GFN1-xTB (tight binding) run on InGa5As6 (P3m1) finished: wavenumber of the lowest-lying optical phonon at the Brillouin zone centre (negative if imaginary) = 22.00 cm⁻¹
GGA-PBEsol run on TiAl2SrO6 (P4/mmm) finished: wavenumber of the lowest-lying optical phonon at the Brillouin zone centre (negative if imaginary) = -397.8 cm⁻¹
GGA-PBEsol run on fluorite-type SnO2, cell parameters taken from ZrO2 finished: wavenumber of the lowest-lying optical phonon at the Brillouin zone centre (negative if imaginary) = 322.3 cm⁻¹
GFN1-xTB (tight binding) run on wurtzite GaAs (P63mc), -0.8% uniaxial strain along [1-100] finished: wavenumber of the lowest-lying optical phonon at the Brillouin zone centre (negative if imaginary) = 46.71 cm⁻¹